Calculated properties

Crystal  Space group  System  Method  Result
SrRh2SiAs  I4mm, tetragonal  -  HSE12s  electronic density of states near the Fermi level (within about 0.2 eV) 0.332 states/eV per atom
TiNiAl2  Cmcm  on the lattice of ScNiAl2  r2SCAN  electronic density of states near the Fermi level (within about 0.2 eV) 0.653 states/eV per atom
RuIr4  R-3m  -  HSE03  electronic density of states near the Fermi level (within about 0.2 eV) 0.721 states/eV per atom
Ba2Sr2Ag  P4/mmm  on the lattice of Ba2Sr2Cu  PBEsol  electronic density of states near the Fermi level (within about 0.2 eV) 1.019 states/eV per atom; polarization-averaged intraband plasma energy 2.400 eV; ħω_p,ab 2.432 eV; unscreened plasma frequency along c 2.336 eV; direction-averaged ρλ 28.19 10⁻¹⁶ Ω m²; in-plane ρ_0 × λ (⊥ c) 28.45 10⁻¹⁶ Ω m²